First-principles data

Task: estimate the PBEsol result for neutral boron at an interstitial site in Ag6Cu5Al (space group Amm2, no. 38) (relative to the pure elements, supercell of 36 atoms).
Answer: formation energy 1.2 eV

Task: estimate the HSE06 result for the (010) facet of Pb2CdSe2Te (space group Immm, no. 71) (t_film = 6.1 Å) (remark: doubtful: this k-mesh is coarse for a metal).
Answer: electron affinity 3.6 eV

Q: What does r2SCAN give for Ag9Ga2Sn (space group P4/mmm, no. 123)?
A: The lattice constant a is 4.177 Å and the lattice constant c is 12.10 Å.

Task: estimate the r2SCAN result for a hafnium-for-tantalum substitution in TaWGe (space group P31m, no. 157) (1-in-9 replacement).
Answer: density of states within about 0.4 eV of the Fermi level 0.427 states/eV per atom